DFT results

Compound; Case; Theory; Remark; Ionization energy (IE) from the bulk VBM to the higher of the two faces' vacuum levels [eV]; Ionisation energy from the bulk band edge (face with the lower vacuum level) [eV]
m-HfO2 (100) slab in vacuum (P21/c, 7 cation layers); bare; HSE06 on r2SCAN+rVV10 geometries; "this method missed its lab check; the k-mesh can miss a band edge"; 8.66; 8.41